Within r2SCAN with HSE06 band edges, Te(Sb) in Hf2Pd2AlSb (I-42d) (under the most favorable growth conditions for the defect) is found to have a formation energy E_f of the defect with charge +1 for a Fermi level at the top of the valence band of 0.44 eV and a formation energy E_f of the defect with charge 0 for a Fermi level at the top of the valence band of 1.11 eV.
Within r2SCAN+rVV10 with HSE06 band edges, Al(Mg) in ordered Mg0.5Zn0.5Se (R3m) (under the most favorable growth conditions for the defect) is found to have a formation energy E_f of the defect with charge +1 for a Fermi level at the top of the valence band of -1.97 eV, a formation energy E_f of the defect with charge 0 for a Fermi level at the top of the valence band of 0.76 eV and a formation energy E_f of the defect with charge -1 for a Fermi level at the top of the valence band of 4.18 eV.
Within r2SCAN with HSE06 band edges, As on Si's site in Si2ON2 (Cmc21) (in the growth that favours it most) (remark: further charges may be stable) is found to have a formation energy E_f of the defect with charge +1 for a Fermi level at the top of the valence band of 1.10 eV, a formation energy E_f of the defect with charge 0 for a Fermi level at the top of the valence band of 4.80 eV, a formation energy E_f of the defect with charge -1 for a Fermi level at the top of the valence band of 8.33 eV, a formation energy E_f of the defect with charge -2 for a Fermi level at the top of the valence band of 14.24 eV and a formation energy E_f of the defect with charge -3 for a Fermi level at the top of the valence band of 19.59 eV.
Within r2SCAN with HSE06 band edges, Fe(Be) in chalcopyrite BeSiP2 (under the most favorable growth conditions for the defect) is found to have a formation energy E_f of the defect with charge +2 for a Fermi level at the top of the valence band of 0.89 eV, a formation energy E_f of the defect with charge +1 for a Fermi level at the top of the valence band of 0.63 eV, a formation energy E_f of the defect with charge 0 for a Fermi level at the top of the valence band of 1.09 eV, a formation energy E_f of the defect with charge -1 for a Fermi level at the top of the valence band of 2.56 eV and a formation energy E_f of the defect with charge -2 for a Fermi level at the top of the valence band of 5.35 eV.
Within r2SCAN+rVV10 with HSE06 band edges, Mg(Cu) in Cu2MgSnTe4 (I-42m) (under the most favorable growth conditions for the defect) is found to have a formation energy E_f of the defect with charge +1 for a Fermi level at the top of the valence band of 0.01 eV and a formation energy E_f of the defect with charge 0 for a Fermi level at the top of the valence band of 0.92 eV.
N(O) in K3Cd2SbO6 (C2/m) (Wyckoff 4i, x = 0.27, y = 0, z = 0.69, growth conditions giving the defect its lowest formation energy) was studied in r2SCAN with HSE06 band edges, where its formation energy E_f of the defect with charge +1 for a Fermi level at the top of the valence band equals 2.14 eV, its formation energy E_f of the defect with charge 0 for a Fermi level at the top of the valence band equals 3.30 eV and its formation energy E_f of the defect with charge -1 for a Fermi level at the top of the valence band equals 5.41 eV.
Within r2SCAN with HSE06 band edges, Eu(Ag) in chalcopyrite silver thiogallate (under the most favorable growth conditions for the defect) (remark: further charges may be stable) is found to have a formation energy E_f of the defect with charge +1 for a Fermi level at the top of the valence band of 0.08 eV.
O(P) in HgGa4P4Se (R3m) (Wyck. 3a, frac. coords. 0 0 0.05, most defect-favoring growth limit) was studied in r2SCAN with HSE06 band edges, where its formation energy E_f of the defect with charge +1 for a Fermi level at the top of the valence band equals 1.93 eV and its formation energy E_f of the defect with charge -1 for a Fermi level at the top of the valence band equals 3.26 eV.
Ni(Cu) in bismuth copper oxyselenide (BiCuOSe) (P4/nmm) (under the most favorable growth conditions for the defect) was studied in r2SCAN with HSE06 band edges, where its formation energy E_f of the defect with charge +1 for a Fermi level at the top of the valence band equals -0.14 eV, its formation energy E_f of the defect with charge 0 for a Fermi level at the top of the valence band equals 0.74 eV and its formation energy E_f of the defect with charge -1 for a Fermi level at the top of the valence band equals 1.82 eV.
F(O) in eulytite-type bismuth germanate (under the most favorable growth conditions for the defect) was studied in r2SCAN with HSE06 band edges (remark: further charges may be stable), where its formation energy E_f of the defect with charge +1 for a Fermi level at the top of the valence band equals -1.89 eV, its formation energy E_f of the defect with charge 0 for a Fermi level at the top of the valence band equals 2.02 eV and its formation energy E_f of the defect with charge -1 for a Fermi level at the top of the valence band equals 4.36 eV.
Within r2SCAN+rVV10 with HSE06 band edges, Ga vacancy in CuAu-ordered Ga2SbAs (P-4m2) (in the growth that favours it most) (remark: further charges may be stable) is found to have a formation energy E_f of the defect with charge +1 for a Fermi level at the top of the valence band of 1.98 eV, a formation energy E_f of the defect with charge -1 for a Fermi level at the top of the valence band of 2.05 eV, a formation energy E_f of the defect with charge -2 for a Fermi level at the top of the valence band of 2.53 eV and a formation energy E_f of the defect with charge -3 for a Fermi level at the top of the valence band of 3.40 eV.
Within r2SCAN with HSE06 band edges, Ba vacancy in BaTa2O6 (P-31m) (in the growth that favours it most) is found to have a formation energy E_f of the defect with charge +1 for a Fermi level at the top of the valence band of 3.73 eV, a formation energy E_f of the defect with charge 0 for a Fermi level at the top of the valence band of 5.09 eV, a formation energy E_f of the defect with charge -1 for a Fermi level at the top of the valence band of 5.70 eV and a formation energy E_f of the defect with charge -2 for a Fermi level at the top of the valence band of 6.99 eV.
Within r2SCAN with HSE06 band edges, Ga vacancy in rhombohedral LaGaO3 (R-3c) (in the growth that favours it most) (remark: further charges may be stable) is found to have a formation energy E_f of the defect with charge +2 for a Fermi level at the top of the valence band of 3.16 eV, a formation energy E_f of the defect with charge +1 for a Fermi level at the top of the valence band of 3.85 eV, a formation energy E_f of the defect with charge 0 for a Fermi level at the top of the valence band of 5.20 eV, a formation energy E_f of the defect with charge -1 for a Fermi level at the top of the valence band of 6.46 eV, a formation energy E_f of the defect with charge -2 for a Fermi level at the top of the valence band of 7.59 eV and a formation energy E_f of the defect with charge -3 for a Fermi level at the top of the valence band of 9.04 eV.
Li(Zn) in ordered Mg0.5Zn0.5O (Pmc21) (under the most favorable growth conditions for the defect) was studied in r2SCAN with HSE06 band edges (remark: further charges may be stable), where its formation energy E_f of the defect with charge +1 for a Fermi level at the top of the valence band equals 1.96 eV, its formation energy E_f of the defect with charge 0 for a Fermi level at the top of the valence band equals 1.61 eV and its formation energy E_f of the defect with charge -1 for a Fermi level at the top of the valence band equals 2.82 eV.
N on O's site in CaPt3O6 (Cmmm) (site 8p at 0.21 0.37 0, in the growth that favours it most) was studied in r2SCAN with HSE06 band edges, where its formation energy E_f of the defect with charge 0 for a Fermi level at the top of the valence band equals 2.22 eV and its formation energy E_f of the defect with charge -1 for a Fermi level at the top of the valence band equals 2.82 eV.
Within r2SCAN with HSE06 band edges, Si(Al) in AgCuAl2Se4 (I-42m) (under the most favorable growth conditions for the defect) is found to have a formation energy E_f of the defect with charge +1 for a Fermi level at the top of the valence band of -0.02 eV, a formation energy E_f of the defect with charge 0 for a Fermi level at the top of the valence band of 1.48 eV, a formation energy E_f of the defect with charge -1 for a Fermi level at the top of the valence band of 3.00 eV and a formation energy E_f of the defect with charge -2 for a Fermi level at the top of the valence band of 5.56 eV.